First-principles data

Ba2CaB2Se4S2 (P-1) was studied in r2SCAN+rVV10 (remark: doubtful: it includes the strain energy of another functional's geometry), where its ΔH_mix relative to Ba2CaB2S6 (C2/m) and Ba2CaB2Se6 (C2/m) equals 0.303 meV atom⁻¹.